{"formula": "1L AgBiP2Se6 (CuInP2S6 prototype)", "case": "uniform polarization reversal at fixed lattice, at the transition state", "xc": "r2SCAN+rVV10", "remark": "not checked against measurements", "minimum bond length d(Bi–Se) for Bi in 6-fold coordination [Å]": 2.95, "largest Bi-Se separation within the 6-atom coordination shell of Bi [Å]": 2.96, "minimum bond length d(Ag–Se) for Ag in 6-fold coordination [Å]": 2.85, "largest Ag-Se separation within the 6-atom coordination shell of Ag [Å]": 2.89}